Computed values

WGeSi [I4mm, no. 107] by PBEsol -> ΔE_f -0.22 eV/atom
CrBr3 (chromic bromide) [R-3, no. 148], neutral Br interstitial, 32-atom simulation cell by r2SCAN -> total magnetic moment per cell 23 μ_B, largest atomic spin magnetic moment 3.048 μ_B
ordered Mg0.5Cd0.25Zn0.25O [P4/mmm, no. 123], Cu at the Mg position, 1/8 substitution by PBE -> substitution energy E_sub 4.82 eV
NaMoO2 [R-3m], (11-20) surface, 7.1 Å film by r2SCAN -> density of states within about 0.2 eV of the Fermi energy 0.186 states/eV per atom
Al8Te4SeS3, sheet by r2SCAN (remark: doubtful) -> VBM depth below vacuum 5.31 eV
MgAs2O6 [C2/m] by LDA -> hole effective mass m_h* harmonically averaged over directions 2.982 m_0
KNO3 (nitrate of potash) [R3m, no. 160], (11-20) surface, 11.0 Å thick layer by PBE -> calculated band-gap energy 2.84 eV
AgCuIn4 [I422, no. 97], (100) surface, 13.7 Å thick layer by r2SCAN -> density of states within about 0.2 eV of the Fermi energy 0.423 states/eV per atom
Ca4HfZr3Te12 [P-1] by PET-MAD-S 1.6 (machine-learned potential) -> cell volume per atom 31.2 Å^3/atom
ordered W0.25Mo0.75S1.5Se0.5 [Pmm2, no. 25], neutral missing S atom (next to 1 Mo and 2 W), 24-atom supercell, elemental reference states by PBEsol (remark: doubtful: it includes the strain energy of another functional's geometry) -> energy of formation 3.63 eV
CsCl-type CoGa, (110) surface, 10.2 Å thick layer by MS2 (remark: doubtful: it includes the strain energy of another functional's geometry) -> surface energy σ 1.86 J/m²
Ti2NbN3 [Immm] by PBE -> lattice parameter along the a axis 3.040 Å, unit cell dimension b 4.310 Å, unit-cell edge length c 9.160 Å